DFT results

* InGaZnO₄ (amorphous), Ga atom (with a share of the trapped electrons; neighbours O at 1.85, 1.88 and 1.89 Å; nearest metal Zn at 2.48 Å; 1.71 Å from the defect) at an O vacancy (charge 0; the missing O was bonded to 1 Ga and 2 Zn; nearest metals Zn at 1.6 Å, Ga at 1.7 Å, Zn at 1.8 Å, Zn at 2.7 Å and Zn at 3.3 Å): r2SCAN meta-GGA (remark: a learned potential made the glass) gain of s electrons in the atom's sphere (relative to the same atom without the defect) 0.07